Ta6IrRh [Pm-3] | DFT (PBEsol) (remark: without LO-TO splitting) | highest Γ-point phonon frequency 276 cm⁻¹
Fe2PdNi5 [Pmmm] | SevenNet-0 (machine-learned potential) (remark: without LO-TO splitting) | highest Γ-point phonon frequency 264 cm⁻¹